[LDA] trigonal TaSn2Pt2Se10 (P-3m1, no. 164): density of states within about 0.4 eV of the Fermi level = 0.238 states/eV per atom